DFT results

| crystal | space group | theory | formation energy from the elements [eV per atom] | lab value |
|---|---|---|---|---|
| cubic rhenium arsenide (Re3As7) | Im-3m | DFT-r2SCAN | -0.08 | formation enthalpy = -95.395 kJ/mol (single crystal, 298.15 K) |
| cubic K3SbTe4 | I-43m | r2SCAN+rVV10 | -0.81 | - |